CrTc on amorphous ZrO2 by r²SCAN (remark: a learned potential made the glass; this method failed a lab check: effective work function on HfO₂) -> effective work function 4.120 eV
largely disordered CaRh/a-HfO2, with 7 O/nm² at the interface by r²SCAN (remark: a learned potential made the glass; this method failed its lab check) -> effective work function 3.670 eV
W3Hf/a-Al2O3 by r²SCAN (remark: a learned potential made the glass; this method failed a lab check: effective work function on HfO₂) -> effective work function 3.778 eV
largely disordered Zn3Zr/a-ZrO2, with 4.5 O/nm² at the interface by r²SCAN (remark: a learned potential made the glass; this method failed its lab check) -> effective work function 3.713 eV
crystalline RuW on amorphous ZrO2 with 7 O/nm² between them by r²SCAN (remark: a learned potential made the glass; this method failed its lab check) -> effective work function 4.713 eV
crystalline Mo3Hf/a-HfO2, with 2 O/nm² at the interface by r²SCAN (remark: a learned potential made the glass; this method failed its lab check) -> effective work function 3.845 eV
NbTi on amorphous Al2O3 by r²SCAN (remark: a learned potential made the glass; this method failed a lab check: effective work function on HfO₂) -> effective work function 3.857 eV
crystalline ZrN/a-Al2O3 by r²SCAN (remark: a learned potential made the glass; this method failed its lab check) -> effective work function 3.021 eV
Al3Ir/a-HfSiO4 by r²SCAN (remark: a learned potential made the glass; this method failed a lab check: effective work function on HfO₂) -> effective work function 3.926 eV
crystalline Nb3Cd/a-HfO2, with 2 O/nm² at the interface by r²SCAN (remark: a learned potential made the glass; this method failed its lab check) -> effective work function 3.682 eV
crystalline Ti3Au/a-HfO2 by r²SCAN (remark: a learned potential made the glass; this method failed its lab check) -> effective work function 3.612 eV
Sn3Al on amorphous HfO2 by r²SCAN (remark: a learned potential made the glass; this method failed a lab check: effective work function on HfO₂) -> effective work function 3.819 eV
Ru3Ba/a-ZrO2 by r²SCAN (remark: a learned potential made the glass; this method failed a lab check: effective work function on HfO₂) -> effective work function 3.642 eV
Ni/a-HfO2 by r²SCAN (remark: a learned potential made the glass; this method failed a lab check: effective work function on HfO₂) -> effective work function 4.213 eV
CaZr/a-ZrO2 by r²SCAN (remark: a learned potential made the glass; this method failed a lab check: effective work function on HfO₂) -> effective work function 3.590 eV
crystalline Nb3V/a-ZrO2, with 7 O/nm² at the interface by r²SCAN (remark: a learned potential made the glass; this method failed its lab check) -> effective work function 3.892 eV